DFT results

formula; space group; system; functional; remark; ¹¹⁹Sn isotropic hyperfine parameter [MHz]; axial component b of the tin-119 hyperfine tensor (A∥ = A_iso + 2b) [MHz]
rutile SnO2; P42/mnm, No. 136; Al_{Sn}–Al_{Sn}, charge -1, spin 1/2, about Cs symmetry, nucleus: Sn with 6 O at 2.05 to 2.11 Å, 3.55 Å from the atom with the most spin; DD-PBE0 on HSE06 geometries; the isotropic part lacks core polarization; 12.9; -0.54